Calculated properties

m-ZrO2, F-vacancy pair (F_O–V_O), charge 0, spin 1/2, on the O site with 4 Zr at a mean 2.21 Å and the O site with 3 Zr at a mean 2.09 Å, about C1 symmetry, nucleus: Zr with 6 O at 2.04 to 2.31 Å, 3.33 Å from the atom with the most spin by HSE06 (remark: hardly checked against measurements for such a metal; the orbital term is left out, and may be large; the isotropic part lacks core polarization) → ⁹¹Zr dipolar hyperfine term T (A∥ = a_iso + 2T) 3.00 MHz
HfZrO4 (Pc), interstitial O next to interstitial O, polar orthorhombic phase, Hf and Zr in alternate (001) planes, charge -1, spin 1/2, about C1 symmetry, nucleus: Zr with 9 O at 2.04 to 2.82 Å, 2.1 Å from the atom with the most spin by r2SCAN on HSE06 geometries (remark: this charge is never the stable one; the isotropic part lacks core polarization; in a test radical the isotropic part was over 25% off the all-electron value) → ⁹¹Zr dipolar hyperfine term T (A∥ = a_iso + 2T) -0.88 MHz